First-principles data

crystal  symmetry  system  theory  E$_{vac}$ − E$_{CBM}$ [eV]
SnGeSiN4  P21/m  (010) surface, 4.7 Å film  DFT-LDA  5.93